DFT results

* CsRb$_3$(CN$_2$)$_2$ (P$\bar{3}$m1, #164): HSE calculated band gap 3.65 eV
* NaGaF$_4$ (I4$_1$/a, #88): r2SCAN0 energy of formation -3.03 eV/atom
* ThPt$_3$ (Pm$\bar{3}$m, #221): GGA-PBE density 17.84 g/cm³, energy above competing phases 25 meV/atom, cohesive energy 6.80 eV/atom, states at Fermi level 0.35 per eV per atom
* Ba2CrRuO6 (Fm-3m): r²SCAN largest atomic moment 2.24 μB, magnetisation 0.00 T, lead of parallel spins over the best other order -280 meV per magnetic atom
* Li$_2$MgSiO$_4$ (Pc, #7): r²SCAN energy of formation -2.82 eV/atom
* CaMn4Sn2 (P42/mnm): r²SCAN largest atomic moment 3.93 μB, magnetisation 0.00 T, size of the spin polarisation at Fermi level 0.0 %, lead of parallel spins over the best other order -104 meV per magnetic atom
* TiNbSe$_4$ (P2/m, #10): r2SCAN+rVV10 volume 22.1 Å³/atom
* La$_3$Pd$_3$Bi$_4$ (I$\bar{4}$3d, #220): GGA-PBE calculated band gap 0.00 eV
* Rh5Ga2Si (Pbam): r²SCAN net moment 0.00 μB/atom
* CeCo3B2 (P6/mmm): r²SCAN energy of formation -0.39 eV/atom
* GdC$_2$ (Cmcm, #63): r²SCAN largest atomic moment 6.92 μB, magnetisation 0.00 T, size of the spin polarisation at Fermi level 0.0 %, lead of parallel spins over the best other order -6.8 meV per magnetic atom
* LuHfTaB$_6$ (P$\bar{6}$m2, #187): r²SCAN energy of formation -0.92 eV/atom